HSE06 hybrid DFT run on Cu2Ga3La in P6/mmm, hexagonal, Ga-site Pb, 1 in 18 finished: ΔE_sub = 1.11 eV
r2SCAN meta-GGA run on CuGaSiO4 in I212121, neutral F interstitial, 28-atom cell finished: largest host-atom relaxation distance = 0.334 Å
HISS run on CaAu2Zn5 in Immm, (010) surface, 11.1 Å film finished: mean density of states in a window of roughly ±0.2 eV centred on E_F = 0.323 states/eV per atom
HSE12 run on (1 0 0)-oriented MoNb2W8 surface in C2/m, monoclinic, 15.6 Å film finished: vacuum work function = 3.77 eV